DFT results

We ran DFT-PBEsol on Na₄HgAs₂ (R-3m) and found that its mean atomic volume is 28 Å3/atom.
When NdAuPb (P6₃mc) is calculated with MACE-MPA-0 (machine-learned potential) (remark: without LO-TO splitting), the highest phonon wavenumber at q = 0 (without LO–TO splitting) is 126 cm-1.
We ran DFT-PBEsol on NaSbO₃ (sodium antimonate) (R3c) (remark: doubtful) and found that its softest optical mode frequency at q = 0 (negative if unstable) is -42.09 cm-1.
We ran PET-OMat-S (machine-learned potential) on Rh5Ni (P-6m2) and found that its incompressibility is 228 GPa.
When ordered W₀.₅Mo₀.₅Se₂ (P-6m2) (ε_biax = +2.4% in the (0001) plane) is calculated with PET-OMAD-S+D3(BJ) (machine-learned potential), the E(ε) − E(0) is 15.96 meV atom⁻¹ and the average in-plane normal stress (+ tensile, − compressive) is 5.460 GPa.
We ran MACE-MPA-0 (machine-learned potential) on Y₃AlN₄ (R-3m) and found that its mean atomic volume is 13 Å3/atom.
When K₂PbSnO₃ (C2) (ε_biax = -1% in the (001) plane) is calculated with LAK (remark: doubtful: it includes the strain energy of another functional's geometry), the E(ε) − E(0) is 2.861 meV atom⁻¹.
We ran DFT-PBEsol on SrPbTiSnO₆ (P4mm) and found that its mean atomic volume is 13 Å3/atom.
We ran PET-OMat-S (machine-learned potential) on Ru2RhCo (Pmm2) and found that its incompressibility is 232 GPa.
When LaCu2InO4 (C2/m) (+1% biaxial strain in the (001) plane) is calculated with SevenNet-0 (machine-learned potential), the mean atomic volume is 16 Å3/atom.
We ran GFN1-xTB (tight binding) on ordered Ga₀.₇₅Al₀.₂₅N (Pm) (ε_biax = -1% in the (001) plane) and found that its mean atomic volume is 13 Å3/atom.
We ran GW (G₀W₀@PBE) on InGa₂P₃ (Cm) (uniaxial strain ∥ [100]: +2.25%) and found that its calculated electronic band gap is 1.8 eV.